{"compound": "Po2Te", "space_group": "P-3m1", "method": "rev-vdW-DF2", "heat of formation [eV atom⁻¹]": 0.0}